Calculated properties

Calculations on orthorhombic CsAlSeS (Ama2) (uniaxial strain ∥ [001]: +1%) with PBEsol yield a lowest optical-branch frequency at the BZ center (negative for an imaginary mode) of 28.15 cm-1, a mean high-frequency relative permittivity of 3.526 and an isotropically averaged refractive index n(λ → ∞) of 1.878.
With PBEsol, we obtain for trigonal SrIrRhO6 (P312) a formation energy per atom of -1.31 eV atom⁻¹.
Calculations on tetragonal bismuth oxytelluride (I4/mmm) (uniaxial strain ∥ [001]: +2%) with r2SCAN+D3(BJ) yield a density of states within about 0.2 eV of the Fermi energy of 0.039 states/eV per atom, a strain energy of 2.206 meV atom⁻¹ and an applied uniaxial stress (σ > 0 for tension) of 1.762 GPa.
With PET-OMAD-S (machine-learned potential), we obtain for tetragonal Ti2NbAl5 (I4/mmm) a formation energy per atom of -0.39 eV atom⁻¹.
Calculations on orthorhombic Cu2CdSnSe2Te2 (Fmm2) with PBEsol yield a formation energy per atom of -0.24 eV atom⁻¹.
Calculations on hexagonal LaRu2Ga3 (P6/mmm) with MS2 yield a V/N of 17.5 Å³/atom.
With r²SCAN, we obtain for monoclinic Ga4AlPN3Sb (Cm) a formation energy per atom of -0.29 eV atom⁻¹.
With r2SCAN-L, we obtain for tetragonal Ba3Lu2Se6 (I4/mmm) a hole effective mass (harmonic mean over directions) of 0.604 m_e.